Al2 As1 Sb1 (P$\bar{4}$m2, #115), neutral Sb on the As site, 32-atom cell | PBE | calculated width of the largest electronic gap close to E$_F$: 1.040 eV | calculated energy gap between occupied and unoccupied states: 1.040 eV
layered LiMoO$_2$ (11$\bar{2}$0) surface (R$\bar{3}$m, #166), 6.9 Å film | PBEsol (remark: doubtful) | density of electronic states g(E) within roughly 0.2 eV on either side of the Fermi level: 0.169 states/eV per atom